Computed values

Crystal, Functional, Remark, Work of separation [J/m²]
the Σ25 (534)[11-2] symmetric tilt grain boundary in fcc Ir, PBEsol, not checked against measurements, 4.41
the Σ57 (774)[1-10] symmetric tilt grain boundary in bcc Mo, PBEsol, not checked against measurements, 4.67
the Σ11 (441)/(-2-25)[1-10] asymmetric tilt grain boundary in CsCl-type NiAl, r2SCAN, not checked against measurements, 3.16
hcp Ru (112̄1)[11̄00] symmetric tilt grain boundary, r2SCAN, not checked against measurements, 6.13